Calculated properties

- Ta3W2Rh (space group P4/mmm): DFT-HSE06 theoretical band gap 0.00 eV